Computed values

Compound & Symmetry & Case & Functional & Square root of the one-axis MSD of platinum atoms at 298 K calculated with the r²SCAN functional [Å] \\
\hline
Sc3PtZn2 & P-3m1 & element: Pt & r2SCAN, harmonic & 0.109 \\